rev-vdW-DF2 run on N₂H₄ on acac-precovered Ru(101̄5) (1.8 acac/nm²), 1.69 nm² cell, acac: acetylacetonate finished: shortest interfacial N–Ru bond, adsorbate N to surface Ru = 2.17 Å, maximum N–H bond distance in the adsorbate = 1.06 Å, N–N bond distance in the adsorbate = 1.47 Å
r²SCAN+rVV10 run on Si(111), with one OH on each top Si atom, band of the antisymmetric deformation of CH3 bonded to Si (6 modes per cell) at the reacting site after the step O-H* + SiMe3(NMe2) → O-SiMe3* + HNMe2, 1.2 nm² cell (remark: an idealized termination; the product may have lower forms) finished: intensity-weighted average harmonic wavenumber = 1460 cm⁻¹, harmonic freq. (deuterated, H → D) = 1053 cm⁻¹
HISS run on O vacancy in the vicinity of the a-SiO₂/a-HfO₂ interface, 5.6 Å into the amorphous HfO2 from interface 2, total charge +1, reaction: H in the O vacancy → the vacancy + H on a nearby anion (remark: one path at one site in one model; the products have a lower arrangement; not checked against measurements) finished: reverse barrier = 0.65 eV, reaction energy, ΔE = 2.75 eV
r²SCAN with half a core hole run on InGaZnO₄ in a low-density amorphous state at 5.24 g/cm³, O atom (neighbours Zn at 1.99 Å (which has 4 O), Zn at 2.09 Å (4 O), In at 2.16 Å (5 O), In at 2.26 Å (5 O)), non-defective cell, melt-quench realization 1, spectrum broadened by 1 eV, photon energies calibrated using the experimental ZnO peak (remark: not checked against measurements; a learned potential made the glass) finished: O K-edge σ_abs at peak 1 of 3 = 1.28 Mb, O K-edge XAS peak cross-section (peak 2 of 3) = 0.56 Mb, O K-edge absorption cross section at the 3rd of 3 peaks = 0.50 Mb
ωB97X-D3(BJ) run on prereaction complex for gas-phase formation of Ni(CH₃S)Cl and HCl from NiCl₂ and CH₃SH by protonolysis, triplet state finished: H–Cl separation for the bond created by the reaction = 3.10 Å, bond order (Mayer) of the H–Cl bond formed on going from reactants to products = 0.00
HSE06 on r²SCAN geometries run on amorphous 2:3:1 indium-gallium-zinc oxide, Ga atom (bonded to 4 O at 1.84 to 1.94 Å), quenched sample no. 4, free of defects (remark: such values missed their lab check; a learned potential made the glass) finished: ⁷¹Ga NMR quadrupolar coupling parameter C_Q = 16.7 MHz
DD-PBE0 on HSE06 geometries run on 3C-SiC (F-43m), Ni on Si's site, 3C polytype, charge -1, spin 3/2, about Td symmetry, nucleus: Ni with 4 C at 1.98 Å, part of the defect and with the most spin (remark: transition-metal guests' couplings missed their lab check; the orbital term is left out, and may be large) finished: ⁶¹Ni anisotropic hyperfine interaction constant b (A∥ = a + 2b) = 0.00 MHz
LAK on r²SCAN geometries run on amorphous Ga₂O₃ (a-Ga₂O₃), O atom (bonded to 3 Ga; 2.92 Å from the defect) at an O vacancy (charge 0; the missing O was bonded to 3 Ga; nearest metals Ga at 1.7 Å, Ga at 1.7 Å, Ga at 2.1 Å, Ga at 3.1 Å and Ga at 3.2 Å) (remark: such values missed their lab check; a learned potential made the glass; the sign means little, as η is near 1) finished: ¹⁷O quadrupolar coupling constant C_Q = -4.92 MHz
r²SCAN+rVV10 run on freestanding (101)-oriented tetragonal Hf₀.₅Zr₀.₅O₂ (P42/nmc) thin film with a thickness of 6 cation layers, indexed on a 3.6 × 3.6 × 5.2 Å cell, Hf and Zr in alternate planes, 1×2 cell, bare, doped with 1 Si for Hf per 90 Å² cell, dopants in the outermost cation layer at the face with the lower vacuum level before doping (remark: this method missed its lab check) finished: energy change on moving Si from the middle of the film to this site (negative if favorable) = -0.240 eV per Si
r2SCAN run on wurtzite GaN (P6₃mc, hexagonal), complex of a Si atom occupying a Ga lattice site and the N self-interstitial (Si_Ga–Nᵢ), lowest-energy configuration for each charge state (remark: the pair may not be bound; not checked against measurements) finished: P_min (q = +2, EF at VBM), lowest principal value of the elastic dipole tensor Pij (P > 0 for expansion) = 7.6 eV, elastic dipole tensor, middle principal component, q = +2, EF at VBM, positive if the defect expands the lattice = 9.7 eV, largest elastic dipole eigenvalue at charge +2, Fermi energy at the valence-band maximum (positive if the lattice expands) = 17.2 eV
r²SCAN ΔSCF on r²SCAN+rVV10 geometries run on bare Co(0001), N atom (bonded to 3 C, and to Co of the surface) of intact adsorbed NEt3, coverage 1.19 per nm² (remark: not checked against measurements; the hole is probably overscreened in this small cell) finished: core-level N 1s binding-energy shift (relative to N bonded to 3 C in gaseous NEt3, after adding the adsorbate-free surface's work function) = 0.46 eV, final-state (screening) part of the N 1s shift (relative to N bonded to 3 C in gaseous NEt3, after adding the adsorbate-free surface's work function) = -2.34 eV
r²SCAN+rVV10 run on hydroxylated monoclinic ZrO2(-111), with 4.5 bridging OH per nm², band of the rock of CH3 bonded to Si (mixed with the antisymmetric Si-C stretch of CH3 bonded to Si; the lower in wavenumber of 2 such; 2 modes per cell) at the reacting site after the step O-H* + SiMe3(NMe2) → O-SiMe3* + HNMe2, 1.3 nm² cell (remark: not checked against measurements; the product may have lower forms) finished: infrared intensity per cell for polarization perpendicular to the surface = 0.0 km/mol